Calculated properties

crystal, symmetry, case, functional, remark, result
Ti2Sn, P63/mmc, "under biaxial strain of +2.4% in the (10-10) plane, other dimensions fixed", r2SCAN, -, "density of states within about 0.2 eV of the Fermi level 0.544 states/eV per atom; energy relative to the unstrained cell 17.71 meV/atom; mean in-plane stress, positive in tension 6.092 GPa"
MgZnS2, P-4m2, "+1.5% biaxial strain in the (001) plane, other dimensions held", PBEsol, -, lowest optical phonon at the zone centre (negative if imaginary) 101.6 cm⁻¹; mean electronic relative permittivity 5.026; long-wavelength refractive index (mean over directions) 2.242; birefringence (extraordinary less ordinary index) -0.041
SrPbSn2O6, I-42m, -, LDA, -, mean electron mass 0.42 m_e
Zr3VSi4C8, P1, -, PBEsol, -, calculated band gap 0.0 eV
TiOsFeAl, F-43m, -, PBEsol, without LO-TO splitting, top optical phonon 346 cm-1
TiMnAs, P-62m, parallel magnetic moments, AM05, -, volume 13 Å³/atom
MoVTe4, P-3m1, "(0001) biaxial strain, ε = +2%", SCAN+rVV10, -, net moment 0.2 μB/atom
uranium trialuminide, Pm-3m, "[001] axis strained by +2.25%, remaining dimensions unchanged", PBEsol, not the ground state; without LO-TO splitting, top optical phonon 280 cm-1